DFT results

Co2Ni5 (Immm) (uniaxial [100] strain of +1%) was studied in MEAM (force field), where its energy relative to the unstrained structure equals 0.809 meV/atom and its longitudinal stress in uniaxial tension (+) or compression (−) equals 2.336 GPa.
Within LDA, TlSbPF (R3m) (-0.75% uniaxial strain along [1-100]) (remark: doubtful: it relaxed to a cell whose proportions differ from the given one's by over 8%) is found to have an energy relative to the unstrained structure of 0.154 meV/atom and a longitudinal stress in uniaxial tension (+) or compression (−) of -0.312 GPa.
Hf3N4Ti (Pm-3m) ((111) plane strained biaxially by +1%) was studied in SevenNet-0 (machine-learned potential), where its energy relative to the unstrained structure equals 2.041 meV/atom and its average in-plane stress (tensile positive) equals 2.902 GPa.
Within non-SCC DFTB (tight binding), alpha-quartz silicon dioxide (uniaxial ε_[0001] = +2%, ε⊥ = 0) is found to have an energy relative to the unstrained structure of 1.064 meV/atom and a longitudinal stress in uniaxial tension (+) or compression (−) of 1.373 GPa.
Within MACE-MPA-0 (machine-learned potential), Ag11NiSbSn3 (Pm) ((100) plane strained biaxially by -1%) is found to have an energy relative to the unstrained structure of 0.828 meV/atom and an average in-plane stress (tensile positive) of -0.704 GPa.
CoFe3Ni8 (P2/m) (uniaxial ε_[001] = +2.25%, ε⊥ = 0) was studied in MACE-MPA-0 (machine-learned potential), where its energy relative to the unstrained structure equals 5.559 meV/atom and its longitudinal stress in uniaxial tension (+) or compression (−) equals 6.840 GPa.
Na6Sn2Zn (C2/m) (+3.6% biaxial strain in (010), no Poisson relaxation) was studied in PET-OMat-S (machine-learned potential), where its energy relative to the unstrained structure equals 8.065 meV/atom and its average in-plane stress (tensile positive) equals 1.163 GPa.
Within GGA-PBE, AlCuNi (P3m1) ((10-10) plane strained biaxially by +2.4%) (remark: doubtful: it includes the strain energy of another functional's geometry) is found to have an energy relative to the unstrained structure of -1.525 meV/atom.
Within EAM (force field), PtAgCuAl (Pmmm) (-1% biaxial strain in the (001) plane) (remark: doubtful: it relaxed to a cell whose proportions differ from the given one's by over 8%) is found to have an energy relative to the unstrained structure of 1.402 meV/atom and an average in-plane stress (tensile positive) of -1.556 GPa.
Within GGA-PBEsol, ClCs2F (R-3m) ((0001) plane strained biaxially by +1.2%) is found to have an energy relative to the unstrained structure of 0.673 meV/atom and an average in-plane stress (tensile positive) of 0.286 GPa.
Within GGA-PBEsol, CuIn2Sn2 (C2/c) ((100) plane strained biaxially by +0.5%) (remark: doubtful) is found to have an energy relative to the unstrained structure of 0.404 meV/atom.
Ge3N8Si3 (C2) (+2% biaxial strain in (010), no Poisson relaxation) was studied in GGA-PBEsol, where its energy relative to the unstrained structure equals 12.60 meV/atom and its average in-plane stress (tensile positive) equals 9.455 GPa.
Within r²SCAN, BaCa2O12SrTi4 (I4/mmm) (+3% biaxial strain in (001), no Poisson relaxation) is found to have an energy relative to the unstrained structure of 27.73 meV/atom and an average in-plane stress (tensile positive) of 11.49 GPa.
SnGeSi2O8 (Imm2) (+0.5% uniaxial strain along [010]) was studied in rigid-ion Morse (force field), where its energy relative to the unstrained structure equals 0.281 meV/atom and its longitudinal stress in uniaxial tension (+) or compression (−) equals 1.898 GPa.
Within EAM (force field), hcp Cu (P63/mmc) (+3% uniaxial strain along [11-20]) is found to have an energy relative to the unstrained structure of 3.370 meV/atom and a longitudinal stress in uniaxial tension (+) or compression (−) of 2.800 GPa.
Within optB88-vdW, K2Sr3La2O7 (Immm) (+1.2% uniaxial strain along [100]) is found to have an energy relative to the unstrained structure of 1.063 meV/atom and a longitudinal stress in uniaxial tension (+) or compression (−) of 1.442 GPa.
Within BLYP, a sheet of SnPtS4 (+3% uniaxial strain along a shortest lattice vector) is found to have an energy relative to the unstrained structure of 7.792 meV/atom and a uniaxial stress (tension positive) of 2.143 N/m.
SnGeS3Se (P1) (+3% biaxial strain in the (001) plane) was studied in LDA, where its energy relative to the unstrained structure equals 1.532 meV/atom and its average in-plane stress (tensile positive) equals 0.310 GPa.
Within GGA-PBE, Li2O6TiW (R3) (uniaxial [0001] strain of -2.25%) is found to have an energy relative to the unstrained structure of 3.402 meV/atom and a longitudinal stress in uniaxial tension (+) or compression (−) of -4.435 GPa.
Within GGA-PBE, In3Ga3As5Sb (Pm) (+1.5% shear strain between [001] and [010]) is found to have an energy relative to the unstrained structure of 0.453 meV/atom and a shear stress component of 0.362 GPa.
Within GFN1-xTB (tight binding), Mo3S7SeW (P3m1) (+2% biaxial strain in (0001), no Poisson relaxation) (remark: doubtful: it relaxed to a cell whose proportions differ from the given one's by over 8%) is found to have an energy relative to the unstrained structure of 8.421 meV/atom and an average in-plane stress (tensile positive) of 3.642 GPa.
Within MACE-MPA-0 (machine-learned potential), AlGaO3 (R3c) (uniaxial [1-100] strain of -1%) is found to have an energy relative to the unstrained structure of 0.953 meV/atom and a longitudinal stress in uniaxial tension (+) or compression (−) of -3.298 GPa.
Within PET-OMat-S+D3(BJ) (machine-learned potential), MoSeTe (R3m) ((0001) plane strained biaxially by +1%) is found to have an energy relative to the unstrained structure of 2.400 meV/atom and an average in-plane stress (tensile positive) of 1.787 GPa.
Within PW91, Pb3Se2Te (P-3m1) ((0001) plane strained biaxially by -0.75%) is found to have an energy relative to the unstrained structure of 0.763 meV/atom and an average in-plane stress (tensile positive) of -0.508 GPa.